* Co (P63/mmc), H bound to a monovacancy, ferromagnetic state, vacancies in thermodynamic equilibrium, H2 pressure of 1 bar, provided no compound precipitates: RPBE (remark: not checked against measurements) common logarithm of the equilibrium H-to-host atom ratio in solid solution at 100 °C -26.6, common logarithm of the equilibrium H-to-host atom ratio in solid solution at 400 °C -15.8, common logarithm of the equilibrium H-to-host atom ratio in solid solution at 800 °C -10.8